Calculated properties

| Crystal | Space group | System | Functional | Remark | Result |
|---|---|---|---|---|---|
| amorphous H$_{12}$Si$_{108}$ (a-Si:H, 10 at.% H) | - | reaction Si-Si + HF → Si-F + H-Si of one molecule with one Si-Si bond, lowest among the bonds of this kind examined | r2SCAN on r2SCAN+rVV10 geometries | the same calculation in r2SCAN+rVV10 missed its lab check on reaction energies; a learned potential made the glass; some cells of the glass have a lower form | reaction energy ΔE referenced to the isolated molecule and the bare glass, negative if favorable -2.18 eV |
| non-crystalline HfSiO$_4$ | - | reaction Si-O + H2O → Si-OH + H-O of one molecule with one Si-O bond, lowest among the bonds of this kind examined | r2SCAN on r2SCAN+rVV10 geometries | the same calculation in r2SCAN+rVV10 missed its lab check on reaction energies; a learned potential made the glass; the search is unsure in glasses with a metal | reaction energy ΔE referenced to the isolated molecule and the bare glass, negative if favorable -0.77 eV |
| θ-CuAl$_2$ | I4/mcm, #140 | Si$_{\mathrm{Cu}}$ | r2SCAN | not checked against measurements | Ω$_{rel}$ 4.0 Å^3; rate of change of formation energy with (001) in-plane biaxial tensile strain -3 meV/%; dE_f/dε (uniaxial stress ∥ [100], tensile ε > 0) -1 meV/% |
| aqueous [Ni(H$_2$O)$_6$]²⁺ ion | - | octahedral coordination, spin triplet | ωB97M-V/SMD//B3LYP-D4 with no outer waters | - | lowest Wiberg index between nickel and an aqua ligand 0.16; WBI_max(Ni–OH₂) 0.17 |
| second transition state in the aqueous oxidation of the Ge-Ge bond of GeH(GeH3)F-GeH3 (a cluster model of germanium) by H2O2 | - | 3 further explicit waters, etchant at 1 mol/L, multistep oxidation; at this point: 2 Ge-O bonds form, Ge-Ge breaks and O-O breaks | B3LYP-D4/C-PCM | - | length of the Ge–Ge bond to the leaving group 2.543 angstrom; imaginary frequency (absolute value) 507 1/cm; forming Ge–O bond distance 3.183 angstrom; attack angle relative to the bond to the leaving group 96 ° |
| dissociative electron ionisation of an isolated IrCl₃(OH) molecule into IrCl₂(OH)⁺, atomic chlorine and 2 outgoing electrons | - | - | ωB97M-V//ωB97X-D3(BJ) | not checked against measurements | thermodynamic energy threshold E$_{thr}$ at 0 K 11.49 eV |
| Pt(111)/w-Al$_{0.67}$Sc$_{0.33}$N(0001)/Pt(111) capacitor in short circuit | - | 8 cation planes thick, ordered alloy with zigzag chains of the rarer cation, fcc Pt strained to fit the film, abrupt single-domain model, with Si in place of all the outermost cations at its top interface | r2SCAN+rVV10 | not checked against measurements; an electrode reconstructed | ΔΦ$_{Bn}$ (mean of top and bottom interfaces, up minus down polarization) 0.15 eV; [E(P↑) − E(P↓)]/A 0.56 J/m²; top-electrode voltage needed to cancel the built-in energy bias between the two polarities, to first order -0.26 V |
| gaseous TeH(CF3) | - | name: hydrido(trifluoromethyl)tellurium | ωB97X-D3(BJ) | - | R_Te–H 1.649 angstrom; R_Te–C 2.156 angstrom; carbon–tellurium–hydrogen angle 91 ° |